Within DFT-LDA, Sn$_2$Ti$_2$Sc$_2$O (No. 139) is found to have a density of states N(E) averaged over approximately E$_F$ ± 0.2 eV of 0.843 states/eV per atom.